DFT results

## tetragonal Sr₈Bi₄OF₂ (space group I4/mmm), (103)-oriented surface, top layer a half layer of SrO, then Sr, from the bulk band edges
r2SCAN+rVV10 results
E_vac − E_VBM: 2.4 eV

## Sr2ZrTe4 (space group Pbam), (011) surface, ending in Te over Sr, from the bulk band edges
hybrid DFT (HSE06) results
E_vac − E_VBM: 4.6 eV